First-principles data

Within HISS, a regular Ge-Ge bond with an added H atom near the GeO2/Ge(001) interface (Ge side of interface 1, d = 1.1 Å) (remark: one site in one model; the passivant doesn't stay bonded at the defect; the defect moves or rebonds away from this site; includes a wider rearrangement of the stack; the same calculation in HSE06 missed its lab check) is found to have a (+1/-1) charge transition level above the Ge VBM of 0.41 eV. Within HISS, an O vacancy with added H near the interface of HfO2 on Ge(001) (0.4 Å into the amorphous HfO2 from interface 1, the upper (001) face of Ge against HfO2) (remark: one site in one model; one charge is only metastable; the passivant doesn't stay bonded at the defect; includes a wider rearrangement of the stack; the same calculation in HSE06 missed its lab check) is found to have a (+2/+1) charge transition level above the Ge VBM of -0.05 eV, a (+1/0) charge transition level above the Ge VBM of 1.88 eV and a (+1/-1) charge transition level above the Ge VBM of 1.16 eV.